Ir4CuNi3 (No. 38); MACE-MPA-0 (machine-learned potential); energy relative to the Fmm2 ordering: 2.717 meV atom⁻¹